DFT results

Formula; Symmetry; Case; Functional; Remark; Result
beta-Si3N4; P63/m; interstitial B; r²SCAN; the guest may have taken a host atom's site; Bader charge on B for defect charge state q = -3 -1.74 e
Zn2SnO4; P4122; B on Sn's site; r²SCAN; this charge state isn't settled; Bader charge on B for defect charge state q = +3 2.42 e
AlInP2; No. 115; boron on the indium site (B_In); r²SCAN; -; Bader charge on B for defect charge state q = 0 0.55 e